Simulation summary

ZnMgSe2 (zinc magnesium selenide) (space group #26); OFR2; hole mass (harmonic mean over directions) 0.429 m_e
PbI2 (lead iodide), two-dimensional structure, -1% in-plane biaxial strain; r2SCAN meta-GGA; hole mass (harmonic mean over directions) 1.202 m_e; energy relative to the unstrained cell 0.829 meV/atom; mean in-plane stress, positive in tension -0.207 N/m
Ba2Ag2O2Se (space group Immm); r2SCAN+D3(BJ); hole mass (harmonic mean over directions) 0.963 m_e
BaCu2TiS4 (space group I222); N12; hole mass (harmonic mean over directions) 0.533 m_e
Ag2CuPO4 (space group #1), -0.8% strain applied along the [001] axis; BEEF-vdW; hole mass (harmonic mean over directions) 2.656 m_e
NaLiSc2S4 (sodium lithium scandium sulfide) (space group #156), biaxial ε_∥ = -3%, (0001) plane; DFT (PBEsol); hole mass (harmonic mean over directions) 0.463 m_e; energy relative to the unstrained cell 16.52 meV/atom; mean in-plane stress, positive in tension -4.848 GPa
LaYAl2O6 (lanthanum yttrium aluminum oxide) (space group #44), -1.6% strain applied along the [100] axis; r2SCAN meta-GGA (remark: doubtful); hole mass (harmonic mean over directions) 1.024 m_e
thortveitite-type Lu2Si2O7, applied [001]–[010] shear of +2.25%; DFT (PBEsol); hole mass (harmonic mean over directions) 2.699 m_e; energy relative to the unstrained cell 1.452 meV/atom; shear stress 1.654 GPa
Ag2HfBr5I (space group #107); r2SCAN+rVV10 (remark: doubtful); hole mass (harmonic mean over directions) 1.215 m_e
GeSc4Se7 (space group #164); rev-vdW-DF2; hole mass (harmonic mean over directions) 0.564 m_e
Na2NiO2 (sodium nickel oxide) (space group #71), -1.5% biaxial strain in (100), no Poisson relaxation; mBJ (remark: doubtful); hole mass (harmonic mean over directions) 4.243 m_e
K3LuH2F4 (space group C2/m); r2SCAN+rVV10; hole mass (harmonic mean over directions) 1.681 m_e